r2SCAN ΔSCF predicts that an added Si atom (bonded to 5 O at 1.68 to 1.79 Å; 3.2 Å into the monoclinic HfO2(010) from the electrode's outer plane) at Si on Hf's site (3.2 Å into the monoclinic HfO2(010) from the electrode's outer plane) in a stack of monoclinic HfO2(010) sandwiched between Pt(111) electrodes (remark: atoms' shifts narrowly missed their lab check; one small model of the interface; atoms move off their sites; the oxide's binding energies are probably too high) has a Si 2p core-electron binding energy (CEBE) from the Fermi level, with one-line calibration to experiment of 102.40 eV.